According to harmonic transition-state theory on rev-vdW-DF2, the decomposition HCOOH* → HCO* + OH* at 2.4 (Cp) nm⁻² precoverage on Mo(321) (1.67 nm² surface supercell) (remark: this method missed its lab check on clean surfaces' barriers; the layer has a lower arrangement that the search missed; any barrier to entering the layer is left out) has a log10 of the reaction probability per collision from the gas (300 °C, if the layer doesn't block it) of 0.0. According to harmonic transition-state theory on r2SCAN+rVV10//rev-vdW-DF2, the reaction Rh(C2H4)2(acac)* → Rh(C2H4)2* + acac* on Rh(111) precovered with 11.4 Al per nm² (1.57 nm² cell, acac: acetylacetonate) (remark: the same calculation in rev-vdW-DF2 missed its lab check on clean surfaces' barriers; the layer has a lower arrangement that the search missed; the surface itself rearranges; the search may have missed a lower arrangement of the layer; the slab's lower magnetic state isn't used; may be too fast, as any rise to the separated fragments isn't counted) has a log10 of the reaction probability per collision from the gas (300 °C) of 0.0. At the harmonic transition-state theory on rev-vdW-DF2 level, the reaction Ru(dmpd)2* → Ru(CH3C(CH2)CHC(CH2)CH2)(dmpd)* + H* on Ru(10-15) precovered with 1.2 dmpd per nm² (1.69 nm² cell, dmpd: 2,4-dimethylpentadienyl) (remark: this method missed its lab check on clean surfaces' barriers; may be too fast, as any rise to the separated fragments isn't counted) shows a log10 of the reaction probability per collision from the gas (300 °C, if the layer doesn't block it) of 0.0.